Computed values

| Compound | Symmetry | Theory | Remark | Energy of mixing from AuYS2 and AuYSe2 in the P3m1 structure [meV/atom] |
|---|---|---|---|---|
| rhombohedral Y3Au3Se5S | R3, rhombohedral | HSE | doubtful: it includes the strain energy of another functional's geometry | -18.21 |